DFT results

DFT (PBE) predicts that a neutral vanadium self-interstitial in Hf₂V₂GeSi (space group P4mm) (24-atom cell, from the pure elements) (remark: doubtful) has a defect formation energy of 4.90 eV. PBE+D3 gives a neutral In-on-Te antisite in In2CTe (space group R3m) (under -1% of biaxial strain in the (0001) plane (on the ordered crystal's own axes), 28-atom cell, from the pure elements) a defect formation energy of 1.28 eV. r2SCAN meta-GGA gives neutral Ru(P) in filled skutterudite EuRu₄P₁₂ (34-atom cell, from the pure elements) (remark: doubtful: it includes the strain energy of another functional's geometry) a defect formation energy of 3.10 eV. r2SCAN meta-GGA gives neutral Zn(Cd) (site 1 of 2) in Mg₂Cd₂ZnTe₅ (space group Cm) (30-atom cell, from the pure elements) a defect formation energy of 0.07 eV.